LaMg$_2$MnN$_4$ (#31) was studied in r²SCAN shifted to the HSE06 gap, where its static refractive index n(0) equals 2.55, its high-frequency relative permittivity equals 6.52, its 589 nm refractive index equals 2.94, its double refraction at long wavelengths equals 0.060, its 589 nm birefringence equals 0.093 and its E$_{onset}$ (direct absorption, α = 1/μm) equals 2.14 eV.
Within r²SCAN+U+rVV10 shifted to the HSE06 gap, K$_2$MnGeBr$_6$ (#148) is found to have a static refractive index n(0) of 2.05, a high-frequency relative permittivity of 4.19, a 589 nm refractive index of 2.16, a double refraction at long wavelengths of 0.029, a 589 nm birefringence of 0.030 and an Abbe's number of 12.
C$_{12}$H$_{24}$Br$_8$Fe$_3$N$_{24}$ (#147) was studied in r²SCAN+rVV10 shifted to the HSE06 gap, where its static refractive index n(0) equals 1.75, its high-frequency relative permittivity equals 3.05, its 589 nm refractive index equals 1.79, its double refraction at long wavelengths equals 0.061, its 589 nm birefringence equals 0.064 and its E$_{onset}$ (direct absorption, α = 1/μm) equals 2.66 eV.
C4H4BrCu3N6 (P-1) was studied in r²SCAN+rVV10 shifted to the HSE06 gap, where its static refractive index n(0) equals 1.95, its high-frequency relative permittivity equals 3.82, its 589 nm refractive index equals 2.02, its double refraction at long wavelengths equals 0.220, its 589 nm birefringence equals 0.232 and its Abbe's number equals 19.
Within r²SCAN shifted to the HSE06 gap, BaZn2F6 (P-31m) is found to have a static refractive index n(0) of 1.46, a high-frequency relative permittivity of 2.14, a 589 nm refractive index of 1.47, a double refraction at long wavelengths of 0.001, a 589 nm birefringence of 0.001 and an Abbe's number of 93.
Within r²SCAN shifted to the HSE06 gap, HgSnF6 (R-3) is found to have a static refractive index n(0) of 1.54, a high-frequency relative permittivity of 2.37, a 589 nm refractive index of 1.55, a double refraction at long wavelengths of 0.011, a 589 nm birefringence of 0.012 and an Abbe's number of 51.
Within r²SCAN shifted to the HSE06 gap with spin–orbit coupling, Ba$_2$Ca$_2$BiAsO (#107) is found to have a static refractive index n(0) of 2.99, a high-frequency relative permittivity of 8.95, a 589 nm refractive index of 3.29, a double refraction at long wavelengths of 0.374, a 589 nm birefringence of 0.049 and an E$_{onset}$ (direct absorption, α = 1/μm) of 0.49 eV.
Within r²SCAN shifted to the HSE06 gap, SrAg$_2$SnS$_4$ (#23) is found to have a static refractive index n(0) of 2.46, a high-frequency relative permittivity of 6.07, a 589 nm refractive index of 2.67, a double refraction at long wavelengths of 0.187, a 589 nm birefringence of 0.262 and an E$_{onset}$ (direct absorption, α = 1/μm) of 2.52 eV.